Simulation summary

r2SCAN+rVV10 run on bilayer NbS2Cl2 (remark: this method failed a lab check: work of separation) finished: interlayer separation energy = 0.230 J m⁻²
r2SCAN+rVV10 run on boron nitride (110) [F-43m] covered by scandium trialuminide (110) [Pm-3m] (remark: this method failed a lab check: work of separation) finished: work of interfacial separation = 1.34 J m⁻²
r2SCAN+rVV10 run on titanium nitride (100) [Fm-3m] covered by PrMg(100) [Pm-3m] finished: work of interfacial separation = 1.43 J m⁻², shortest nearest-neighbour distance across the interface = 2.55 Å, contact potential difference V_CPD = -0.204 eV
r2SCAN+rVV10 run on Zr3AlN(001) [Cmcm] covered by V3B2(201) [P4/mbm] finished: work of interfacial separation = 3.85 J m⁻², shortest nearest-neighbour distance across the interface = 2.11 Å, contact potential difference V_CPD = 0.671 eV
r2SCAN+rVV10 run on lanthanum indate (100) [Pnma] covered by antimony selenide (100) [Pnma] finished: work of interfacial separation = 0.623 J m⁻², shortest nearest-neighbour distance across the interface = 2.05 Å, interface dipole Δ = 0.347 eV
r2SCAN+rVV10 run on magnesium tungstate (110) [P2/c] covered by Sr3GeO(100) [Pnma] finished: work of interfacial separation = 1.22 J m⁻², shortest nearest-neighbour distance across the interface = 2.45 Å, interface dipole Δ = -1.73 eV
r2SCAN+rVV10 run on tungsten(110) deposited on indium oxide (0001) (corundum structure) (remark: this method failed a lab check: a work of adhesion's change between two substrates) finished: work of separation (WoS) = 2.21 J m⁻², Wad (capped at 2γ_metal) = 2.21 J m⁻², contact angle (CA) = 116 degrees
r2SCAN+rVV10 run on potassium azide (101) [I4/mcm] covered by titanium dioxide (100) [P42/mnm] finished: work of interfacial separation = 0.607 J m⁻², shortest nearest-neighbour distance across the interface = 2.11 Å, interface dipole Δ = 1.10 eV